Simulation summary

Within LAK on r2SCAN geometries, an O atom (bonded to 3 Ga; 2.31 Å from the defect) at an O vacancy holding one H (charge -1; as H on metal; the missing O was bonded to 4 Ga; nearest metals Ga at 1.9 Å, Ga at 2.1 Å, Ga at 2.2 Å, Ga at 2.3 Å and Ga at 3.2 Å) in non-crystalline Ga2O3 (remark: such values missed their lab check; a learned potential made the glass; metals trap two of the electrons, and in HSE06 such forms are almost never as stable as charge +1) is found to have a C_Q(¹⁷O) of 4.78 MHz.